{"formula": "Ti5In6", "sg": "C2/m, no. 12", "case": "Ta_Ti defect (site 2 of 3), 1 of 15 replaced", "xc": "rev-vdW-DF2", "density of states within about 0.4 eV of the Fermi level [states/eV per atom]": 0.823}
{"formula": "TiPt8", "sg": "I4/mmm", "case": "Au substituting for Pt (next to 11 Pt and 1 Ti), 12.5% Au", "xc": "HSE06", "density of states within about 0.4 eV of the Fermi level [states/eV per atom]": 0.602}
{"formula": "Mn6B2Si", "sg": "Immm", "case": "Ni substituting for Mn (3-fold site), 1 in 24", "xc": "r²SCAN", "density of states within about 0.4 eV of the Fermi level [states/eV per atom]": 0.755, "spin polarisation near the Fermi level [%]": 12.52, "largest spin moment on one atom [μB]": 2.204}
{"formula": "VRu2Zn", "sg": "P4/mmm, no. 123", "xc": "GGA-PBEsol", "density of states within about 0.4 eV of the Fermi level [states/eV per atom]": 0.707}
{"formula": "TiTa3V8", "sg": "P3m1, no. 156", "xc": "GAM", "density of states within about 0.4 eV of the Fermi level [states/eV per atom]": 1.383}
{"formula": "Pt6PdAl", "sg": "P4/mmm, no. 123", "case": "Co_Pd defect, 1 of 4 replaced", "xc": "HSE06", "density of states within about 0.4 eV of the Fermi level [states/eV per atom]": 0.629, "spin polarisation near the Fermi level [%]": -3.40, "net spin moment of the cell [μB]": 5.539, "largest spin moment on one atom [μB]": 2.566}
{"formula": "TaNi", "sg": "P4/mmm, no. 123", "case": "Ta_Ni^0 defect, 32-site supercell", "xc": "GGA-PBEsol", "density of states within about 0.4 eV of the Fermi level [states/eV per atom]": 0.919}
{"formula": "ScTaCr4", "sg": "F-43m, no. 216", "xc": "r2SCAN+SOC", "density of states within about 0.4 eV of the Fermi level [states/eV per atom]": 0.601}
{"formula": "Ti3NbRu3Co", "sg": "Amm2, no. 38", "case": "Mn_Co defect, 1 of 4 replaced", "xc": "r²SCAN", "density of states within about 0.4 eV of the Fermi level [states/eV per atom]": 0.418, "spin polarisation near the Fermi level [%]": 29.18, "net spin moment of the cell [μB]": 4.891, "largest spin moment on one atom [μB]": 1.626}
{"formula": "Nb10Ge7", "sg": "P-31m", "case": "neutral H interstitial, 34-atom cell", "xc": "LDA", "density of states within about 0.4 eV of the Fermi level [states/eV per atom]": 0.520}
{"formula": "Ti4Rh3", "sg": "R-3", "case": "neutral Ti-on-Rh antisite, 28-atom cell", "xc": "optB88-vdW", "density of states within about 0.4 eV of the Fermi level [states/eV per atom]": 1.039}
{"formula": "Ba2AlTe4", "sg": "P2_1/m, no. 11", "case": "v_Al^0 defect, 28-site supercell", "xc": "GGA-PBEsol", "remark": "doubtful", "density of states within about 0.4 eV of the Fermi level [states/eV per atom]": 0.615}
{"formula": "YFe4Ni8", "sg": "C2/m, no. 12", "case": "Fe_Ni^0 defect (14-fold site), 26-site supercell", "xc": "r²SCAN", "density of states within about 0.4 eV of the Fermi level [states/eV per atom]": 0.759, "spin polarisation near the Fermi level [%]": -56.57, "net spin moment of the cell [μB]": 34.7, "largest spin moment on one atom [μB]": 3.083}
{"formula": "ZrTi2N4", "sg": "Cmcm, no. 63", "case": "Se_N defect (next to 2 Ti and 2 Zr), 1 of 24 replaced", "xc": "r²SCAN", "density of states within about 0.4 eV of the Fermi level [states/eV per atom]": 0.072}
{"formula": "tetragonal YC2", "sg": "I4/mmm, no. 139", "xc": "HSE12s", "density of states within about 0.4 eV of the Fermi level [states/eV per atom]": 0.223}
{"formula": "Sc4PdAg3", "sg": "P4/mmm", "case": "neutral Sc vacancy (8-fold site), 32-atom cell", "xc": "r2SCAN+D3(BJ)", "density of states within about 0.4 eV of the Fermi level [states/eV per atom]": 0.796}